Calculated properties

| Compound | Space group | System | Method | Remark | Result |
|---|---|---|---|---|---|
| alpha-alumina | R-3c, no. 167 | Si_Al-C_O complex, most stable configuration of each charge state | HSE06 hybrid DFT | the supercell may bias an open shell's anisotropy; not checked against measurements | defect level E(0/-1) − Ev, hydrostatic strain with ΔV/V₀ = -1.5% 4.826 eV; defect level E(0/-1) − Ev, hydrostatic strain with ΔV/V₀ = +1.5% 4.723 eV; ε(0/-1) − E_VBM at -2% biaxial (001) strain 4.842 eV; ε(0/-1) − E_VBM at +2% biaxial (001) strain 4.504 eV; Fermi level above EV at which the stable charge state changes between 0 and -1, for the lowest-energy defect orientation at -1% strain under uniaxial stress along [100] 4.771 eV; Fermi level above EV at which the stable charge state changes between 0 and -1, for the lowest-energy defect orientation at +1% strain under uniaxial stress along [100] 4.722 eV |
| diamond cubic Si | Fd-3m | Se on Si's site next to Se on Si's site, in its lowest form at each charge | HSE06 hybrid DFT | - | defect level E(+2/+1) − Ev, hydrostatic strain with ΔV/V₀ = -1.5% 0.735 eV; defect level E(+2/+1) − Ev, hydrostatic strain with ΔV/V₀ = +1.5% 0.763 eV; Ev-referenced +2/+1 charge-state transition energy at -2% biaxial strain in the (001) plane, most favourable orientation 0.592 eV; Ev-referenced +2/+1 charge-state transition energy at +2% biaxial strain in the (001) plane, most favourable orientation 0.558 eV; Fermi level above EV at which the stable charge state changes between +2 and +1, for the lowest-energy defect orientation at -1% strain under uniaxial stress along [110] 0.684 eV; Fermi level above EV at which the stable charge state changes between +2 and +1, for the lowest-energy defect orientation at +1% strain under uniaxial stress along [110] 0.738 eV |
| alpha-gallium nitride | - | F_i-Cd_Ga complex, most stable configuration of each charge state | HSE06 hybrid DFT | the spin is unsure; not checked against measurements | defect level E(0/-1) − Ev, hydrostatic strain with ΔV/V₀ = -1.5% 0.901 eV; defect level E(0/-1) − Ev, hydrostatic strain with ΔV/V₀ = +1.5% 1.004 eV; ε(0/-1) − E_VBM at -2% biaxial (001) strain 1.017 eV; ε(0/-1) − E_VBM at +2% biaxial (001) strain 0.756 eV; Fermi level above EV at which the stable charge state changes between 0 and -1, for the lowest-energy defect orientation at -1% strain under uniaxial stress along [100] 0.928 eV; Fermi level above EV at which the stable charge state changes between 0 and -1, for the lowest-energy defect orientation at +1% strain under uniaxial stress along [100] 0.904 eV |